Relaxed structures from a DFT study of these cases:
- a 2-atom Zn cluster on bare TiC(100)
- a single Zn adatom on bare TiC(100)
- a 3-atom Zn cluster on bare TiC(100)
- a 4-atom Zn cluster on bare TiC(100)
- a 5-atom Zn cluster on bare TiC(100)
- a 6-atom Zn cluster on bare TiC(100)

They can include metastable forms and reference structures, such as a clean host or a free molecule. Learned potentials proposed many of the starting structures, and made any amorphous part.

A slab (C52Ti52Zn6), relaxed in r2SCAN+rVV10 with the first 52 atoms held:
110
Lattice="11.0156 0 0 0 11.0156 0 0 0 25" pbc="T T F"
C 0 0 2
Ti 2.118 0.424 2
C 4.237 0.847 2
Ti 6.355 1.271 2
C 8.474 1.695 2
Ti 10.592 2.118 2
C 1.695 2.542 2
Ti 3.813 2.966 2
C 5.932 3.389 2
Ti 8.05 3.813 2
C 10.168 4.237 2
Ti 1.271 4.66 2
C 3.389 5.084 2
Ti 5.508 5.508 2
C 7.626 5.932 2
Ti 9.745 6.355 2
C 0.847 6.779 2
Ti 2.966 7.202 2
C 5.084 7.626 2
Ti 7.202 8.05 2
C 9.321 8.474 2
Ti 0.424 8.897 2
C 2.542 9.321 2
Ti 4.66 9.745 2
C 6.779 10.168 2
Ti 8.897 10.592 2
Ti 0 0 4.16
C 2.118 0.424 4.16
Ti 4.237 0.847 4.16
C 6.355 1.271 4.16
Ti 8.474 1.695 4.16
C 10.592 2.118 4.16
Ti 1.695 2.542 4.16
C 3.813 2.966 4.16
Ti 5.932 3.389 4.16
C 8.05 3.813 4.16
Ti 10.168 4.237 4.16
C 1.271 4.66 4.16
Ti 3.389 5.084 4.16
C 5.508 5.508 4.16
Ti 7.626 5.932 4.16
C 9.745 6.355 4.16
Ti 0.847 6.779 4.16
C 2.966 7.202 4.16
Ti 5.084 7.626 4.16
C 7.202 8.05 4.16
Ti 9.321 8.474 4.16
C 0.424 8.897 4.16
Ti 2.542 9.321 4.16
C 4.66 9.745 4.16
Ti 6.779 10.168 4.16
C 8.897 10.592 4.16
C 0.006 -0.001 6.335
Ti 2.111 0.422 6.285
C 4.231 0.845 6.325
Ti 6.367 1.269 6.287
C 8.475 1.699 6.332
Ti 10.586 2.115 6.294
C 1.693 2.535 6.327
Ti 3.808 2.956 6.29
C 5.936 3.388 6.331
Ti 8.059 3.806 6.284
C 10.161 4.235 6.326
Ti 1.266 4.667 6.285
C 3.386 5.089 6.331
Ti 5.507 5.504 6.301
C 7.631 5.935 6.321
Ti 9.751 6.359 6.288
C 0.853 6.781 6.33
Ti 2.953 7.202 6.285
C 5.085 7.632 6.321
Ti 7.212 8.063 6.276
C 9.314 8.477 6.335
Ti 0.425 8.901 6.301
C 2.534 9.322 6.343
Ti 4.66 9.75 6.287
C 6.789 10.161 6.33
Ti 8.896 10.586 6.297
Ti 7.668 5.946 8.345
Ti 5.081 7.669 8.342
Ti 4.28 0.824 8.372
Ti 8.483 1.672 8.408
Ti 1.649 2.569 8.375
Ti 5.921 3.362 8.383
Ti 10.187 4.241 8.397
Ti 3.37 5.061 8.385
Ti 0.825 6.779 8.406
Ti 9.344 8.48 8.412
Ti 2.532 9.329 8.413
Ti 6.784 10.183 8.408
Ti 10.995 11.013 8.407
C 6.356 1.252 8.499
C 10.59 2.118 8.5
C 3.811 2.965 8.491
C 1.256 4.65 8.498
C 5.508 5.506 8.497
C 9.765 6.36 8.49
C 0.406 8.893 8.51
C 4.665 9.759 8.48
C 8.902 10.6 8.514
C 2.1 0.4 8.622
C 8.077 3.796 8.597
C 2.942 7.225 8.598
C 7.207 8.052 8.637
Zn 2.521 1.03 10.527
Zn 7.488 4.327 10.453
Zn 3.673 6.878 10.454
Zn 6.601 7.154 10.463
Zn 3.868 3.051 10.555
Zn 5.246 5.103 10.732

A slab (C52Ti52Zn6), relaxed in r2SCAN+rVV10 with the first 52 atoms held:
110
Lattice="11.0156 0 0 0 11.0156 0 0 0 25" pbc="T T F"
C 0 0 2
Ti 2.118 0.424 2
C 4.237 0.847 2
Ti 6.355 1.271 2
C 8.474 1.695 2
Ti 10.592 2.118 2
C 1.695 2.542 2
Ti 3.813 2.966 2
C 5.932 3.389 2
Ti 8.05 3.813 2
C 10.168 4.237 2
Ti 1.271 4.66 2
C 3.389 5.084 2
Ti 5.508 5.508 2
C 7.626 5.932 2
Ti 9.745 6.355 2
C 0.847 6.779 2
Ti 2.966 7.202 2
C 5.084 7.626 2
Ti 7.202 8.05 2
C 9.321 8.474 2
Ti 0.424 8.897 2
C 2.542 9.321 2
Ti 4.66 9.745 2
C 6.779 10.168 2
Ti 8.897 10.592 2
Ti 0 0 4.16
C 2.118 0.424 4.16
Ti 4.237 0.847 4.16
C 6.355 1.271 4.16
Ti 8.474 1.695 4.16
C 10.592 2.118 4.16
Ti 1.695 2.542 4.16
C 3.813 2.966 4.16
Ti 5.932 3.389 4.16
C 8.05 3.813 4.16
Ti 10.168 4.237 4.16
C 1.271 4.66 4.16
Ti 3.389 5.084 4.16
C 5.508 5.508 4.16
Ti 7.626 5.932 4.16
C 9.745 6.355 4.16
Ti 0.847 6.779 4.16
C 2.966 7.202 4.16
Ti 5.084 7.626 4.16
C 7.202 8.05 4.16
Ti 9.321 8.474 4.16
C 0.424 8.897 4.16
Ti 2.542 9.321 4.16
C 4.66 9.745 4.16
Ti 6.779 10.168 4.16
C 8.897 10.592 4.16
C 0.001 0 6.31
Ti 2.132 0.426 6.294
C 4.245 0.849 6.316
Ti 6.367 1.276 6.295
C 8.476 1.696 6.333
Ti 10.579 2.132 6.289
C 1.701 2.551 6.322
Ti 3.812 2.979 6.284
C 5.927 3.393 6.332
Ti 8.05 3.814 6.298
C 10.162 4.237 6.322
Ti 1.271 4.66 6.294
C 3.393 5.077 6.33
Ti 5.508 5.505 6.301
C 7.625 5.933 6.323
Ti 9.738 6.36 6.296
C 0.844 6.778 6.322
Ti 2.969 7.201 6.296
C 5.084 7.631 6.333
Ti 7.203 8.047 6.304
C 9.321 8.473 6.335
Ti 0.416 8.88 6.289
C 2.551 9.313 6.323
Ti 4.662 9.731 6.285
C 6.777 10.163 6.338
Ti 8.889 10.588 6.301
Ti 0.036 0.007 8.308
Ti 4.286 0.859 8.348
Ti 8.46 1.706 8.446
Ti 1.665 2.566 8.393
Ti 5.949 3.402 8.408
Ti 10.154 4.266 8.395
Ti 3.385 5.099 8.411
Ti 7.622 5.931 8.399
Ti 0.845 6.751 8.391
Ti 5.086 7.604 8.413
Ti 2.523 9.285 8.396
Ti 6.779 10.161 8.406
C 2.117 0.424 8.45
C 6.367 1.278 8.484
C 10.604 2.146 8.506
C 8.042 3.823 8.51
C 1.26 4.676 8.492
C 5.511 5.517 8.504
C 9.741 6.346 8.505
C 2.965 7.18 8.501
C 7.202 8.039 8.506
Ti 9.305 8.455 8.451
C 0.445 8.875 8.506
C 8.877 10.587 8.522
C 3.828 2.982 8.621
C 4.678 9.736 8.616
Zn 10.548 1.683 10.529
Zn 3.351 2.168 10.49
Zn 0.217 9.29 10.526
Zn 3.926 10.305 10.491
Zn 1.751 0.351 10.613
Zn 9.185 10.657 10.585

A slab (C52Ti52Zn6), relaxed in r2SCAN+rVV10 with the first 52 atoms held:
110
Lattice="11.0156 0 0 0 11.0156 0 0 0 25" pbc="T T F"
C 0 0 2
Ti 2.118 0.424 2
C 4.237 0.847 2
Ti 6.355 1.271 2
C 8.474 1.695 2
Ti 10.592 2.118 2
C 1.695 2.542 2
Ti 3.813 2.966 2
C 5.932 3.389 2
Ti 8.05 3.813 2
C 10.168 4.237 2
Ti 1.271 4.66 2
C 3.389 5.084 2
Ti 5.508 5.508 2
C 7.626 5.932 2
Ti 9.745 6.355 2
C 0.847 6.779 2
Ti 2.966 7.202 2
C 5.084 7.626 2
Ti 7.202 8.05 2
C 9.321 8.474 2
Ti 0.424 8.897 2
C 2.542 9.321 2
Ti 4.66 9.745 2
C 6.779 10.168 2
Ti 8.897 10.592 2
Ti 0 0 4.16
C 2.118 0.424 4.16
Ti 4.237 0.847 4.16
C 6.355 1.271 4.16
Ti 8.474 1.695 4.16
C 10.592 2.118 4.16
Ti 1.695 2.542 4.16
C 3.813 2.966 4.16
Ti 5.932 3.389 4.16
C 8.05 3.813 4.16
Ti 10.168 4.237 4.16
C 1.271 4.66 4.16
Ti 3.389 5.084 4.16
C 5.508 5.508 4.16
Ti 7.626 5.932 4.16
C 9.745 6.355 4.16
Ti 0.847 6.779 4.16
C 2.966 7.202 4.16
Ti 5.084 7.626 4.16
C 7.202 8.05 4.16
Ti 9.321 8.474 4.16
C 0.424 8.897 4.16
Ti 2.542 9.321 4.16
C 4.66 9.745 4.16
Ti 6.779 10.168 4.16
C 8.897 10.592 4.16
Ti 2.123 0.418 6.291
C 4.246 0.847 6.331
Ti 6.35 1.266 6.287
C 8.47 1.686 6.328
Ti 10.605 2.104 6.287
C 1.702 2.539 6.333
Ti 3.812 2.963 6.297
C 5.934 3.387 6.335
Ti 8.033 3.811 6.299
C 10.169 4.237 6.325
Ti 1.283 4.667 6.293
C 3.383 5.086 6.329
Ti 5.503 5.519 6.287
C 7.619 5.94 6.328
Ti 9.744 6.371 6.292
C 0.846 6.777 6.336
Ti 2.965 7.205 6.295
C 5.08 7.628 6.317
Ti 7.197 8.051 6.29
C 9.321 8.472 6.326
Ti 0.429 8.895 6.293
C 2.543 9.321 6.32
Ti 4.66 9.744 6.295
C 6.775 10.171 6.326
Ti 8.896 10.588 6.29
C 0.007 11.014 6.323
Ti 10.149 4.227 8.32
Ti 4.228 0.833 8.404
Ti 8.495 1.65 8.378
Ti 1.734 2.515 8.41
Ti 5.895 3.431 8.402
Ti 3.411 5.099 8.4
Ti 7.588 5.965 8.402
Ti 0.864 6.814 8.425
Ti 5.075 7.637 8.395
Ti 9.314 8.5 8.395
Ti 2.551 9.321 8.397
Ti 6.773 10.145 8.401
Ti 0.019 10.981 8.392
C 2.136 0.415 8.504
C 10.6 2.079 8.511
C 3.821 2.968 8.496
C 8.045 3.837 8.495
C 5.492 5.52 8.494
C 9.731 6.385 8.521
C 2.969 7.214 8.504
C 7.187 8.06 8.502
C 0.431 8.905 8.5
C 4.655 9.736 8.496
C 8.903 10.575 8.489
C 6.345 1.234 8.601
C 1.288 4.651 8.552
Zn 6.771 1.861 10.51
Zn 10.521 2.415 10.467
Zn 8.245 3.807 10.547
Zn 1.082 4.745 10.537
Zn 9.704 6.054 10.483
Zn 10.256 4.28 11.939

A slab (C52Ti52Zn6), relaxed in RPBE with the first 52 atoms held:
110
Lattice="11.0156 0 0 0 11.0156 0 0 0 25" pbc="T T F"
C 0 0 2
Ti 2.118 0.424 2
C 4.237 0.847 2
Ti 6.355 1.271 2
C 8.474 1.695 2
Ti 10.592 2.118 2
C 1.695 2.542 2
Ti 3.813 2.966 2
C 5.932 3.389 2
Ti 8.05 3.813 2
C 10.168 4.237 2
Ti 1.271 4.66 2
C 3.389 5.084 2
Ti 5.508 5.508 2
C 7.626 5.932 2
Ti 9.745 6.355 2
C 0.847 6.779 2
Ti 2.966 7.202 2
C 5.084 7.626 2
Ti 7.202 8.05 2
C 9.321 8.474 2
Ti 0.424 8.897 2
C 2.542 9.321 2
Ti 4.66 9.745 2
C 6.779 10.168 2
Ti 8.897 10.592 2
Ti 0 0 4.16
C 2.118 0.424 4.16
Ti 4.237 0.847 4.16
C 6.355 1.271 4.16
Ti 8.474 1.695 4.16
C 10.592 2.118 4.16
Ti 1.695 2.542 4.16
C 3.813 2.966 4.16
Ti 5.932 3.389 4.16
C 8.05 3.813 4.16
Ti 10.168 4.237 4.16
C 1.271 4.66 4.16
Ti 3.389 5.084 4.16
C 5.508 5.508 4.16
Ti 7.626 5.932 4.16
C 9.745 6.355 4.16
Ti 0.847 6.779 4.16
C 2.966 7.202 4.16
Ti 5.084 7.626 4.16
C 7.202 8.05 4.16
Ti 9.321 8.474 4.16
C 0.424 8.897 4.16
Ti 2.542 9.321 4.16
C 4.66 9.745 4.16
Ti 6.779 10.168 4.16
C 8.897 10.592 4.16
Ti 2.112 0.422 6.305
Ti 6.364 1.27 6.315
Ti 10.587 2.115 6.321
Ti 3.809 2.959 6.317
Ti 8.056 3.808 6.306
Ti 1.268 4.666 6.314
Ti 5.507 5.505 6.326
Ti 9.75 6.358 6.316
Ti 2.956 7.202 6.307
Ti 7.21 8.06 6.299
Ti 0.425 8.9 6.326
Ti 4.659 9.749 6.317
Ti 8.896 10.587 6.321
C 0.005 0 6.36
C 4.231 0.846 6.355
C 8.474 1.699 6.36
C 1.694 2.536 6.357
C 5.935 3.389 6.364
C 10.162 4.236 6.354
C 3.388 5.088 6.365
C 7.629 5.934 6.354
C 0.853 6.781 6.358
C 5.085 7.629 6.353
C 9.315 8.477 6.361
C 2.536 9.322 6.37
C 6.787 10.162 6.357
Ti 4.272 0.826 8.427
Ti 1.654 2.563 8.431
Ti 5.924 3.366 8.445
Ti 10.188 4.24 8.446
Ti 3.373 5.066 8.448
Ti 7.663 5.945 8.408
Ti 5.084 7.663 8.404
Ti 8.482 1.672 8.458
Ti 0.825 6.779 8.455
Ti 9.342 8.481 8.46
Ti 2.532 9.329 8.464
C 4.666 9.757 8.542
Ti 6.784 10.184 8.456
Ti 10.995 11.012 8.457
C 6.355 1.254 8.568
C 10.591 2.117 8.562
C 3.811 2.963 8.58
C 1.258 4.651 8.568
C 5.509 5.508 8.579
C 9.764 6.36 8.557
C 0.406 8.894 8.572
C 8.903 10.601 8.581
C 2.1 0.399 8.703
C 8.078 3.796 8.676
C 2.941 7.224 8.68
C 7.211 8.059 8.708
Zn 7.531 4.296 10.596
Zn 3.635 6.915 10.6
Zn 6.645 7.214 10.613
Zn 2.482 0.983 10.691
Zn 3.85 3.05 10.714
Zn 5.255 5.117 11.01

A slab (C52Ti52Zn6), relaxed in PBEsol with the first 52 atoms held:
110
Lattice="11.0156 0 0 0 11.0156 0 0 0 25" pbc="T T F"
C 0 0 2
Ti 2.118 0.424 2
C 4.237 0.847 2
Ti 6.355 1.271 2
C 8.474 1.695 2
Ti 10.592 2.118 2
C 1.695 2.542 2
Ti 3.813 2.966 2
C 5.932 3.389 2
Ti 8.05 3.813 2
C 10.168 4.237 2
Ti 1.271 4.66 2
C 3.389 5.084 2
Ti 5.508 5.508 2
C 7.626 5.932 2
Ti 9.745 6.355 2
C 0.847 6.779 2
Ti 2.966 7.202 2
C 5.084 7.626 2
Ti 7.202 8.05 2
C 9.321 8.474 2
Ti 0.424 8.897 2
C 2.542 9.321 2
Ti 4.66 9.745 2
C 6.779 10.168 2
Ti 8.897 10.592 2
Ti 0 0 4.16
C 2.118 0.424 4.16
Ti 4.237 0.847 4.16
C 6.355 1.271 4.16
Ti 8.474 1.695 4.16
C 10.592 2.118 4.16
Ti 1.695 2.542 4.16
C 3.813 2.966 4.16
Ti 5.932 3.389 4.16
C 8.05 3.813 4.16
Ti 10.168 4.237 4.16
C 1.271 4.66 4.16
Ti 3.389 5.084 4.16
C 5.508 5.508 4.16
Ti 7.626 5.932 4.16
C 9.745 6.355 4.16
Ti 0.847 6.779 4.16
C 2.966 7.202 4.16
Ti 5.084 7.626 4.16
C 7.202 8.05 4.16
Ti 9.321 8.474 4.16
C 0.424 8.897 4.16
Ti 2.542 9.321 4.16
C 4.66 9.745 4.16
Ti 6.779 10.168 4.16
C 8.897 10.592 4.16
C 0.005 -0.001 6.306
Ti 2.112 0.423 6.268
C 4.233 0.845 6.298
Ti 6.366 1.268 6.268
C 8.474 1.698 6.304
Ti 10.586 2.115 6.274
C 1.692 2.537 6.3
Ti 3.808 2.957 6.27
C 5.936 3.388 6.304
Ti 8.058 3.806 6.266
C 10.162 4.235 6.299
Ti 1.266 4.667 6.267
C 3.386 5.088 6.304
Ti 5.507 5.505 6.282
C 7.631 5.934 6.293
Ti 9.752 6.359 6.268
C 0.852 6.781 6.303
Ti 2.954 7.203 6.268
C 5.085 7.632 6.292
Ti 7.212 8.062 6.26
C 9.315 8.477 6.306
Ti 0.425 8.901 6.279
C 2.535 9.322 6.314
Ti 4.66 9.75 6.268
C 6.788 10.162 6.302
Ti 8.896 10.586 6.276
Ti 4.278 0.825 8.334
Ti 1.651 2.569 8.337
Ti 5.921 3.362 8.344
Ti 3.37 5.061 8.346
Ti 7.669 5.945 8.306
Ti 5.082 7.669 8.303
Ti 8.482 1.672 8.363
C 3.811 2.965 8.442
Ti 10.186 4.241 8.353
Ti 0.826 6.779 8.361
Ti 9.343 8.479 8.366
Ti 2.533 9.329 8.37
C 4.667 9.76 8.44
Ti 6.784 10.182 8.363
Ti 10.995 11.013 8.363
C 6.357 1.25 8.461
C 10.589 2.118 8.459
C 8.081 3.792 8.546
C 1.254 4.651 8.46
C 5.508 5.507 8.457
C 9.767 6.36 8.45
C 0.406 8.894 8.467
C 8.903 10.599 8.473
C 2.096 0.396 8.567
C 2.938 7.226 8.55
C 7.21 8.055 8.589
Zn 7.484 4.327 10.393
Zn 3.677 6.877 10.396
Zn 6.595 7.141 10.404
Zn 2.52 1.03 10.465
Zn 3.863 3.047 10.492
Zn 5.238 5.091 10.681

A slab (C52Ti52Zn6), relaxed in RPBE with the first 52 atoms held:
110
Lattice="11.0156 0 0 0 11.0156 0 0 0 25" pbc="T T F"
C 0 0 2
Ti 2.118 0.424 2
C 4.237 0.847 2
Ti 6.355 1.271 2
C 8.474 1.695 2
Ti 10.592 2.118 2
C 1.695 2.542 2
Ti 3.813 2.966 2
C 5.932 3.389 2
Ti 8.05 3.813 2
C 10.168 4.237 2
Ti 1.271 4.66 2
C 3.389 5.084 2
Ti 5.508 5.508 2
C 7.626 5.932 2
Ti 9.745 6.355 2
C 0.847 6.779 2
Ti 2.966 7.202 2
C 5.084 7.626 2
Ti 7.202 8.05 2
C 9.321 8.474 2
Ti 0.424 8.897 2
C 2.542 9.321 2
Ti 4.66 9.745 2
C 6.779 10.168 2
Ti 8.897 10.592 2
Ti 0 0 4.16
C 2.118 0.424 4.16
Ti 4.237 0.847 4.16
C 6.355 1.271 4.16
Ti 8.474 1.695 4.16
C 10.592 2.118 4.16
Ti 1.695 2.542 4.16
C 3.813 2.966 4.16
Ti 5.932 3.389 4.16
C 8.05 3.813 4.16
Ti 10.168 4.237 4.16
C 1.271 4.66 4.16
Ti 3.389 5.084 4.16
C 5.508 5.508 4.16
Ti 7.626 5.932 4.16
C 9.745 6.355 4.16
Ti 0.847 6.779 4.16
C 2.966 7.202 4.16
Ti 5.084 7.626 4.16
C 7.202 8.05 4.16
Ti 9.321 8.474 4.16
C 0.424 8.897 4.16
Ti 2.542 9.321 4.16
C 4.66 9.745 4.16
Ti 6.779 10.168 4.16
C 8.897 10.592 4.16
Ti 2.122 0.419 6.316
Ti 6.35 1.267 6.31
Ti 10.6 2.108 6.313
Ti 3.813 2.963 6.322
Ti 8.038 3.811 6.325
Ti 1.281 4.666 6.316
Ti 5.504 5.516 6.314
Ti 9.744 6.367 6.317
Ti 2.966 7.205 6.32
C 5.081 7.627 6.343
Ti 7.198 8.051 6.316
Ti 0.427 8.896 6.319
C 2.542 9.321 6.345
Ti 4.66 9.744 6.319
Ti 8.896 10.589 6.318
C 0.005 -0.001 6.351
C 4.245 0.847 6.355
C 8.471 1.69 6.362
C 1.701 2.54 6.362
C 5.935 3.387 6.365
C 10.169 4.236 6.365
C 3.384 5.086 6.356
C 7.622 5.938 6.359
C 0.845 6.776 6.365
C 9.321 8.471 6.353
C 6.775 10.171 6.352
Ti 8.483 1.652 8.442
Ti 10.155 4.227 8.401
Ti 5.076 7.636 8.444
Ti 9.313 8.499 8.445
Ti 2.55 9.322 8.445
Ti 6.771 10.147 8.45
Ti 0.018 10.983 8.444
Ti 4.228 0.833 8.453
Ti 1.733 2.515 8.459
Ti 5.898 3.421 8.455
Ti 3.412 5.096 8.451
Ti 7.588 5.963 8.456
Ti 0.865 6.816 8.476
C 2.136 0.414 8.571
C 10.602 2.082 8.6
C 3.82 2.966 8.561
C 8.042 3.836 8.586
C 1.29 4.649 8.638
C 5.492 5.52 8.563
C 9.733 6.386 8.607
C 2.97 7.216 8.571
C 7.186 8.061 8.57
C 0.432 8.906 8.566
C 4.655 9.736 8.562
C 8.9 10.575 8.556
C 6.343 1.238 8.673
Zn 10.481 2.358 10.617
Zn 9.697 6.08 10.632
Zn 6.732 1.824 10.684
Zn 8.205 3.842 10.71
Zn 1.151 4.845 10.682
Zn 10.327 4.261 12.172

A slab (C52Ti52Zn6), relaxed in PBEsol with the first 52 atoms held:
110
Lattice="11.0156 0 0 0 11.0156 0 0 0 25" pbc="T T F"
C 0 0 2
Ti 2.118 0.424 2
C 4.237 0.847 2
Ti 6.355 1.271 2
C 8.474 1.695 2
Ti 10.592 2.118 2
C 1.695 2.542 2
Ti 3.813 2.966 2
C 5.932 3.389 2
Ti 8.05 3.813 2
C 10.168 4.237 2
Ti 1.271 4.66 2
C 3.389 5.084 2
Ti 5.508 5.508 2
C 7.626 5.932 2
Ti 9.745 6.355 2
C 0.847 6.779 2
Ti 2.966 7.202 2
C 5.084 7.626 2
Ti 7.202 8.05 2
C 9.321 8.474 2
Ti 0.424 8.897 2
C 2.542 9.321 2
Ti 4.66 9.745 2
C 6.779 10.168 2
Ti 8.897 10.592 2
Ti 0 0 4.16
C 2.118 0.424 4.16
Ti 4.237 0.847 4.16
C 6.355 1.271 4.16
Ti 8.474 1.695 4.16
C 10.592 2.118 4.16
Ti 1.695 2.542 4.16
C 3.813 2.966 4.16
Ti 5.932 3.389 4.16
C 8.05 3.813 4.16
Ti 10.168 4.237 4.16
C 1.271 4.66 4.16
Ti 3.389 5.084 4.16
C 5.508 5.508 4.16
Ti 7.626 5.932 4.16
C 9.745 6.355 4.16
Ti 0.847 6.779 4.16
C 2.966 7.202 4.16
Ti 5.084 7.626 4.16
C 7.202 8.05 4.16
Ti 9.321 8.474 4.16
C 0.424 8.897 4.16
Ti 2.542 9.321 4.16
C 4.66 9.745 4.16
Ti 6.779 10.168 4.16
C 8.897 10.592 4.16
Ti 2.123 0.418 6.27
C 4.245 0.847 6.304
Ti 6.349 1.266 6.272
C 8.47 1.686 6.302
Ti 10.604 2.103 6.268
C 1.703 2.538 6.308
Ti 3.812 2.963 6.276
C 5.933 3.388 6.31
Ti 8.034 3.811 6.279
C 10.168 4.236 6.298
Ti 1.284 4.666 6.275
C 3.385 5.087 6.303
Ti 5.503 5.519 6.267
C 7.619 5.941 6.303
Ti 9.743 6.371 6.273
C 0.847 6.778 6.31
Ti 2.966 7.205 6.274
C 5.081 7.628 6.292
Ti 7.197 8.052 6.269
C 9.321 8.472 6.3
Ti 0.428 8.896 6.272
C 2.543 9.32 6.294
Ti 4.66 9.744 6.273
C 6.776 10.171 6.3
Ti 8.896 10.587 6.269
C 0.006 11.013 6.297
Ti 8.497 1.652 8.338
Ti 10.15 4.227 8.284
Ti 4.227 0.834 8.361
Ti 1.731 2.516 8.368
Ti 5.896 3.43 8.36
Ti 3.41 5.098 8.36
Ti 7.59 5.963 8.36
Ti 0.863 6.812 8.382
Ti 5.076 7.637 8.352
Ti 9.315 8.498 8.353
Ti 2.55 9.32 8.353
Ti 6.773 10.147 8.358
Ti 0.018 10.982 8.351
C 2.135 0.413 8.466
C 10.602 2.078 8.465
C 3.82 2.968 8.46
C 8.043 3.837 8.45
C 1.29 4.65 8.5
C 5.491 5.521 8.457
C 9.732 6.387 8.472
C 2.97 7.215 8.465
C 7.187 8.06 8.464
C 0.432 8.905 8.461
C 4.655 9.736 8.458
C 8.903 10.574 8.452
C 6.342 1.232 8.551
Zn 6.794 1.867 10.446
Zn 10.507 2.425 10.413
Zn 9.712 6.054 10.426
Zn 8.252 3.825 10.487
Zn 1.066 4.746 10.477
Zn 10.247 4.282 11.904
